Calculated properties

Q: What does DFT-r2SCAN give for BaSn4 (space group Cmcm)?
A: The calculated E_gap is 0.0 eV.

Task: estimate the r2SCAN with independent particles and HSE06's gap result for rock-salt thallous bromide.
Answer: constringence 11.6, polarization-dependent absorption edge shift 0.00 eV, electronic contribution to the relative permittivity at the independent-particle level 4.63, maximum theoretical power conversion efficiency (PCE) of a solar absorber layer 500 nm thick 5.5 % and absorption coefficient at 589 nm 0.00 per μm
Experimentally, TlBr (CsCl type, Pm-3m) has an electronic permittivity of 5.41.

Q: What does DFT-HSE06 give for gallium monoselenide (space group No. 227)?
A: The calculated smallest direct gap is 3.31 eV and the calculated density is 2.46 g/cm^3.
Measurements on GaSe (mixed γ-ε) find a smallest direct gap of 2.13 eV (single crystal, 1.5 K, at zone centre, mixed γ-ε stacking, exciton series fit). Measurements on GaSe (phase not stated) find a density of 5.03 g/cm³ (298 K).

Task: estimate the DFT-r2SCAN result for KNaTa₂O₆ (space group No. 225).
Answer: formation energy per atom -2.9 eV per atom

Task: estimate the r2SCAN+U result for MgFe₂PdO₆ (space group No. 33).
Answer: site magnetic moment (max.) 3.73 Bohr magnetons, magnetization 0.00 T and energy of the lowest non-ferromagnetic order relative to the ferromagnetic state -185 meV per magnetic atom

Q: What does DFT-HSE06 give for CuAuAl₂Te₄ (space group No. 121)?
A: The volume is 29 Å^3/atom.

Task: estimate the DFT-r2SCAN result for Al₂GeTe (space group No. 122).
Answer: volume 27 Å^3/atom

Q: What does evGW0 give for zinc-blende boron monophosphide (space group No. 216)?
A: The calculated E_gap is 2.2 eV.
Experiment gives it a band gap of 2.0 eV (298 K).

Q: What does DFT-r2SCAN give for PtGeO4 (space group P2/m)?
A: The formation energy per atom is -1.2 eV per atom.

Q: What does DFT-r2SCAN give for PbPt₂S₃ (space group No. 92)?
A: The bulk modulus B_0 is 61 GPa.

Q: What does DFT-r2SCAN give for a B2 TaMo(211) slab?
A: The work function is 4.0 eV.

Q: What does r2SCAN+U give for La₃Cu₂GaO₉ (space group No. 165)?
A: The calculated density is 7.19 g/cm^3 and the decomposition energy (negative if stable) is 27 meV/atom.

Task: estimate the DFT-r2SCAN result for LiZn14Pd4AlO20 (space group P-42m).
Answer: G-modulus 38 GPa and modulus of elasticity in tension 106 GPa

Task: estimate the DFT-r2SCAN result for a LaNiN(100) slab (space group No. 131) (no spin).
Answer: surface formation energy 1.6 J m-2

Task: estimate the DFT-PBEsol result for MnSiP5 (space group Cm).
Answer: calculated density 3.82 g/cm^3 and decomposition energy (negative if stable) 13 meV/atom

Task: estimate the DFT-PBEsol result for BiGaO₃ (space group No. 161).
Answer: calculated density 9.01 g/cm^3 and decomposition energy (negative if stable) 26 meV/atom